Within r2SCAN, calcium thiosilicate (No. 11) is found to have a closest Si–S contact distance of 2.10 Å and a closest Ca–S contact distance of 2.81 Å.

Within r2SCAN, Ba2SrCaO4 (P2/m) is found to have a closest Ca–O contact distance of 2.52 Å, a closest Sr–O contact distance of 2.58 Å and a closest Ba–O contact distance of 2.69 Å.

Zn5SrBa (No. 62) was studied in r2SCAN, where its dNN(Zn–Zn) equals 2.50 Å, its closest Sr–Zn contact distance equals 3.30 Å and its closest Ba–Zn contact distance equals 3.41 Å.

As (Im-3m) was studied in r2SCAN, where its dNN(As–As) equals 2.90 Å.